| Compound | Space group | Functional | Result |
|---|---|---|---|
| Al11Mg17Pt | Cm | r2SCAN | shear modulus G 26.9 GPa; E-modulus 69.9 GPa; Poisson's ratio σ 0.30; theoretical density 2.68 g/cc; modulus of hydrostatic compression 58.1 GPa; universal anisotropy index A^U 0.56 |
| IrMg2Ni3Si4 | P-4m2 | r2SCAN | mean atoms-in-molecules (AIM) charge on Mg 1.66 e; mean atoms-in-molecules (AIM) charge on Ni -0.86 e; mean atoms-in-molecules (AIM) charge on Ir -2.11 e; mean atoms-in-molecules (AIM) charge on Si 0.35 e |
| Rb2TlZnCl5 | I4/mcm | r2SCAN+rVV10 | atomic volume 29 Å3/atom |
| Co6LaSi6 | P6/mmm | r2SCAN | bare conduction-electron plasma energy E_p 3.51 eV; minimum unscreened plasma energy over polarizations 1.85 eV; lowest plasmon excitation energy 16.78 eV; solar absorptivity of the opaque material 47 %; daylight transmittance of a 10 nm film 32 %; width of the energy range where the principal components of Re ε differ in sign 0.38 eV |
| F6FeSr | R-3m | r2SCAN+U | λ_dip (reflectance) 450 nm; reflectance at the dip minimum 4 % |
| MnSe4V2 | C2/m | r2SCAN | Pugh ratio (K/G) 1.68; longitudinal acoustic velocity 4.58 km/s; transverse sound velocity 2.64 km/s; average speed of sound 2.93 km/s; Debye temperature (Θ_D) 321 K; minimum lattice thermal conductivity κ_min 0.74 W m-1 K-1 |
| Ga2HfZr | I41md | r2SCAN | mean atoms-in-molecules (AIM) charge on Hf 1.33 e; mean atoms-in-molecules (AIM) charge on Zr 1.37 e; mean atoms-in-molecules (AIM) charge on Ga -1.35 e |
| Pt2TiAl | Pmmm | r2SCAN | calculated electronic band gap 0.0 eV |